DFT results

the gas-phase ion-pair dissociation e⁻ + RuH2(CO) → RuH(CO)⁺ + H⁻ + e⁻ was studied in PBE0-D3(BJ)//ωB97X-D3(BJ) (remark: not checked against measurements), where its thermochemical reaction threshold ΔE(0 K) equals 10.22 eV.

Within DD-PBE0 on HSE06 geometries, a nearest-neighbor C_O–V_O pair in α-aluminum(III) oxide (charge -1, spin 1/2, about C1 symmetry, nucleus: O with 4 Al at 1.86 to 1.97 Å, 1.86 Å from the atom with the most spin) is found to have a ¹⁷O isotropic hyperfine coupling constant of -21.1 MHz, an anisotropic ¹⁷O hyperfine coupling constant b (A∥ = a + 2b) of -3.62 MHz, a ¹⁷O C_Q of 2.31 MHz and an atomic spin population (Voronoi partitioning) of 0.027 electrons.

Within ωB97M-V/C-PCM//B3LYP-D4, the aqueous cleavage of the Y-O bond of Y(OH)2(H2O)-OY(OH)2(H2O) (a cluster model of Y2O3) by H3PO4 (3 further explicit waters, etchant at 1 mol/L, a path on which the metal first binds the new group) (remark: this method missed its lab check; in ωB97M-V/SMD it lies below a neighboring minimum, so is no barrier from that side; includes the metal's uptake of water; the metal may hold too few waters; forms with a further bridge, which can be much lower, were left out) is found to have a Gibbs free energy of the second transition state (H transfer) relative to the separated reactants at 25 °C of -165.5 kJ/mol.

Ba3Rh4Ge16 (I4/mmm) (r2SCAN-relaxed structure) was studied in LAK + Boltzmann transport with a constant mean free path (remark: the same calculation in r2SCAN missed its lab check), where its ordinary Hall effect (OHE) coefficient in a weak a-axis magnetic field at 295 K (negative for electrons) equals 1.24 ×10⁻¹⁰ m³/C, its ordinary Hall resistivity per unit field ρ_H/B at 295 K for weak B along c (negative for electron-like conduction) equals 0.273 ×10⁻¹⁰ m³/C and its ordinary ⟨R_H⟩ (295 K, B → 0, orientation average) equals 0.916 ×10⁻¹⁰ m³/C.

Within r2SCAN meta-GGA, an O atom (bonded to 3 In and 1 Zn at 1.91 to 2.29 Å) in amorphous In-Ga-Zn oxide (In:Ga:Zn = 3:1:2) (defect-free, quenched sample 3) (remark: such values missed their lab check; a learned potential made the glass) is found to have a NQCC C_Q for ¹⁷O of -1.67 MHz and a quadrupolar asymmetry parameter η_Q of 0.62.

Within scalar-relativistic ωB97M-V, a neutral Ti atom interacting with a neutral Ta atom in vacuum (state: lowest found, energy reference: free atoms) (remark: not checked against measurements; lacks spin-orbit coupling, which matters here) is found to have an interaction energy at a separation of 1 Å of 128.7 eV, an interaction energy at a separation of 1.1 Å of 78.57 eV, an interaction energy at a separation of 1.2 Å of 47.30 eV, an interaction energy at a separation of 1.3 Å of 27.79 eV, an interaction energy at a separation of 1.4 Å of 15.67 eV and an interaction energy at a separation of 1.5 Å of 8.251 eV.

the gas-phase reaction GeI4 → GeI3 + I was studied in a collision-limit estimate on ωB97M(2)//PBE0-D3(BJ) (remark: not checked against measurements), where its log₁₀ of the upper-bound high-pressure-limit rate coefficient in s⁻¹ at 200 °C equals -7.2, its log₁₀ of the upper-bound high-pressure-limit rate coefficient in s⁻¹ at 300 °C equals -2.8 and its log₁₀ of the upper-bound high-pressure-limit rate coefficient in s⁻¹ at 400 °C equals 0.2.

The etch step (*O)SiF3 + ClF3(g) → *OClF2 + SiF4(g) (ClF3 breaking the last Si-O back bond; once the site has reacted with 1 HF) on amorphous SiO2 with 4.1 F per nm² (at the Si that starts bonded to F at 1.56, F at 1.57, F at 1.57 and O at 1.61 Å, whose 1.61 Å bond breaks, 1.45 nm² cell) was studied in HSE06-D3(BJ)//r2SCAN+rVV10 with a ωB97M-V cluster correction (remark: not checked against measurements; one patch of a glass that a learned potential made; one site of one small amorphous model; the surface is metastable, as it has a lower form), where its pre-reaction adsorption energy (negative = favorable) equals -0.19 eV.

An O atom (bonded to 1 In, 1 Ga and 1 Zn; 2.42 Å from the defect) at an O vacancy (charge +2; the missing O was bonded to 1 In, 1 Ga and 2 Zn; nearest metals Zn at 2.4 Å, In at 2.5 Å, Zn at 2.7 Å, Zn at 2.9 Å and Ga at 3.0 Å) in amorphous oxide with a metal composition of In:Ga:Zn = 1:1:2 was studied in LAK on r2SCAN geometries (remark: such values missed their lab check; a learned potential made the glass; includes a lasting rearrangement of the glass), where its NQCC C_Q for ¹⁷O equals 4.65 MHz.

polar orthorhombic (Pca21) HfO2 with Zr on 25% of the cation sites, with the dopants filling adjacent cation planes in turn, normal to the polar phase's c axis (stress-free, Hf24Zr8O64 cell, uniform polarization reversal with oxygen crossing the cation planes, through Pbcm) was studied in r2SCAN+rVV10 (remark: not checked against measurements), where its switching barrier E_b equals 158.2 meV per formula unit, its energy of the switched state referenced to the as-built state, dopants staying on the same sites equals 0.0 meV per formula unit and its half of the polarisation reversal 2P_s along the c-axis equals 67.8 μC cm⁻².

2,2,6,6-tetramethyl-3,5-heptanedione (enol) adsorbed on bare Co(0001) (molecular adsorption, coverage 0.68 nm⁻²) was studied in r2SCAN+rVV10, where its E_def(surface) equals 0.26 eV, its adsorbate distortion energy equals 2.29 eV, its adsorbate-slab interaction energy, excluding deformation energies equals -4.14 eV and its E_ads,nl (nonlocal dispersion part of the adsorption energy) equals -1.15 eV.

the gas-phase abstraction Cu(iPr-amd) + H → Cu(CH3CH(CH3)NC(CH3)NC(CH3)CH3) + H2 (iPr-amd: N,N'-diisopropylacetamidinate) was studied in ωB97X-D3(BJ), where its Hirshfeld atomic charge of copper in product 1 equals 0.34 e, its newly formed H–H bond length in the second product equals 0.76 Å and its Mayer bond order of the new H-H bond in the second product equals 1.00.

Within transition-state theory on r2SCAN+rVV10, the reaction O-H* + HfCl4 → O-HfCl3* + HCl at a full inhibitor layer of 2,2,6,6-tetramethyl-3,5-heptanedione (enol) (bound by Hthd + OH* → C11H19O2* + H2O; 1.7 per nm²), less one molecule per cell, on amorphous HfO2 with 6.7 OH per nm² (1.19 nm² cell, gas at 10 Pa) (remark: not checked against measurements; an unconfirmed saddle; one patch of a glass that a learned potential made; with estimated vibrations) is found to have a log10 of the site-normalized net reaction rate in s⁻¹ at 150 °C, with competing channels neglected of 1.7, a log10 of the site-normalized net reaction rate in s⁻¹ at 250 °C, with competing channels neglected of 4.0 and a log10 of the site-normalized net reaction rate in s⁻¹ at 350 °C, with competing channels neglected of 4.1.

Within PBEsol + transition-state theory with r2SCAN vibrations, CuAl2 (I4/mcm) (0.2 at.% excess Al) (remark: the same calculation in r2SCAN missed its lab check on diffusion in compounds; a lower path may exist) is found to have an E_a of Cu net-transport diffusivity (not tracer) at 300 °C, ∥ c of 1.20 eV, a log₁₀(D_c / cm² s⁻¹) for net Cu transport at 100 °C (non-tracer) of -18.7, a log₁₀(D_c / cm² s⁻¹) for net Cu transport at 300 °C (non-tracer) of -13.0 and a log₁₀(D_c / cm² s⁻¹) for net Cu transport at 400 °C (non-tracer) of -11.4.

Within RPBE//rev-vdW-DF2, an adlayer of NO on Al-terminated Al3Ta(110) (1.4 nm² cell) (remark: not checked against measurements) is found to have an average chemisorption or physisorption energy per adsorbate at 0.7 per nm², negative if bound of -1.79 eV.

The reaction [C5HF6O2]* + HfCp(NMe2)3 → NMe2* + [C5HF6O2]Hf(C5H5)(NMe2)2* (HfCp(NMe2)3 = (cyclopentadienyl)tris(dimethylamido)hafnium) at a full inhibitor layer of hexafluoroacetylacetone (enol) (bound by Hhfac → C5HO2F6* + ½ H2; 2.7 per nm²), less one molecule per cell, on pristine Cu(111) (1.48 nm² surface unit cell, gas-phase pressure of 10 Pa) was studied in transition-state theory on rev-vdW-DF2//r2SCAN+rVV10 (remark: not checked against measurements; the product can fall back, so it assumes a further step that takes 1 s; with estimated vibrations), where its log10 of the site-normalized net reaction rate in s⁻¹ at 150 °C, with competing channels neglected equals -16.2, its log10 of the site-normalized net reaction rate in s⁻¹ at 250 °C, with competing channels neglected equals -16.1 and its log10 of the site-normalized net reaction rate in s⁻¹ at 350 °C, with competing channels neglected equals -15.9.